First-principles data

Q: What does LDA give for the (100) facet of potassium tin tribromide [Cmcm, orthorhombic] (4.3 Å thick film) (remark: doubtful: it includes the strain energy of another functional's geometry)?
A: The specific surface energy is 0.2 J m⁻².

Q: What does BLYP give for the (110) facet of ordered CdSe0.5Te0.5 [I-42d, tetragonal] (8.9 Å thick film)?
A: The specific surface energy is 0.2 J m⁻².